Computed values

compound, case, method, remark, result
amorphous indium gallium oxide with an atomic In:Ga ratio of 1:2, "O atom (bonded to 1 In and 2 Ga; 3.04 Å from the defect) at an O vacancy holding one H (charge +1; as H on metal; the missing O was bonded to 2 In and 1 Ga; nearest metals Ga at 1.9 Å, In at 2.7 Å, Ga at 3.0 Å, Ga at 3.2 Å and In at 3.2 Å)", LAK on r2SCAN geometries, such values missed their lab check; a learned potential made the glass, quadrupole coupling C_Q of ¹⁷O 5.37 MHz
amorphous In-Ga-Zn oxide (In:Ga:Zn = 2:3:1), "O atom (bonded to 2 In and 1 Ga; 3.18 Å from the defect) at an O vacancy with one H 2.0 Å away (charge -1; as H on metal; the missing O was bonded to 1 In and 2 Ga; the metals nearest to the vacant site are In at 1.5 Å, Ga at 2.0 Å, Ga at 2.6 Å, Zn at 3.3 Å and Ga at 3.4 Å)", r2SCAN, "such values missed their lab check; a learned potential made the glass; it may ionize in a larger cell; metals trap two of the electrons, and in HSE06 such forms are almost never as stable as charge +1", quadrupole coupling C_Q of ¹⁷O 5.35 MHz; field-gradient asymmetry η 0.37